| Compound | Space group | System | Functional | Remark | Surface energy σ [J m-2] | lab value |
|---|---|---|---|---|---|---|
| (0001) Sn2Li5 surface | R-3m, #166 | 6.6 Å film | DFT (PBEsol) | - | 0.76 | - |
| (111) face-centered cubic Ni surface | - | 7.9 Å film | DFT (PBEsol) | doubtful: it includes the strain energy of another functional's geometry | 2.29 | Ni (Fm-3m): mean surface energy = 1.94 J/m² (at melting point, in vacuum, zero creep) |
| (100) GaIn2As3 surface | I-4m2, #119 | 8.3 Å film | LAK | doubtful: it includes the strain energy of another functional's geometry | 0.57 | - |
| (001) alpha-cristobalite GeO2 surface | P41212, #92 | 12.6 Å film | vdW-DF | doubtful: it includes the strain energy of another functional's geometry | 1.36 | - |
| rutile VO2 | P42/mnm | (100) surface, 11.5 Å film | PET-OMat-S (machine-learned potential) | - | 1.03 | - |
| (11-20) MgGeN2 surface | R3m, #160 | 9.6 Å film | r2SCAN+D3(BJ) | doubtful: it includes the strain energy of another functional's geometry | 1.54 | - |
| (110) SnLiMg surface | F-43m, #216 | 6.7 Å film | DFT (PBE) | doubtful: it includes the strain energy of another functional's geometry | 0.54 | - |
| TiTaCN | R3m | (11-20) surface, 6.1 Å film | r2SCAN meta-GGA | doubtful: it includes the strain energy of another functional's geometry | 3.22 | - |
| (100) Zn3S2Se surface | Imm2, #44 | 7.6 Å film | DFT-LDA | - | 0.60 | - |
| (001) AlPO4 surface | P21, #4 | 4.5 Å film | SevenNet-l3i5 (machine-learned potential) | - | 0.45 | - |
| NiSb2 | Pnnm | (100) surface, 7.8 Å film | DFT (PBE) | - | 0.99 | - |
| PtPdSi2 | Pmc21 | (010) surface, 5.9 Å film | MACE-MPA-0 (machine-learned potential) | - | 1.70 | - |
| (001) Fe2MoB4 surface | Immm, #71 | 18.8 Å film | DFT (PBEsol) | - | 2.74 | - |
| (010) Al2CuAg surface | Cm, #8 | 7.4 Å film | DFT (PBE) | - | 0.86 | - |
| (110) gamma-AlTi surface | P4/mmm, #123 | 11.9 Å film | DFT (PBE) | doubtful: it includes the strain energy of another functional's geometry | 1.61 | - |
| Hf2ZrMoC4 | C2/m | (010) surface, 6.5 Å film | DFT (PBEsol) | doubtful: it includes the strain energy of another functional's geometry | 3.33 | - |
| (11-20) Zn2EuPAs surface | P3m1, #156 | 6.1 Å film | SevenNet-l3i5 (machine-learned potential) | - | 0.61 | - |
| (010) Ga2AlB3N6 surface | Cm, #8 | 4.3 Å film | DFT-LDA | doubtful: it includes the strain energy of another functional's geometry | 1.67 | - |
| (100) Nb3B2 surface | P4/mbm, #127 | 12.4 Å film | DFT (PBE) | - | 3.14 | - |
| silver subfluoride (Ag2F) | - | (11-20) surface, 7.4 Å film | DFT (PBEsol) | - | 0.80 | - |
| WMo6 | R-3 | (11-20) surface, 17.6 Å film | DFT (PBEsol) | - | 3.32 | - |
| (001) GaLuO3 surface | C2/m, #12 | 17.9 Å film | r2SCAN meta-GGA | - | 1.79 | - |
| (10-10) NiMnTe2 surface | P-3m1, #164 | 10.5 Å film | MACE-MPA-0 (machine-learned potential) | - | 0.23 | - |
| (100) NiIrTi2Si2 surface | Pmn21, #31 | 3.7 Å film | DFT (PBEsol) | - | 2.56 | - |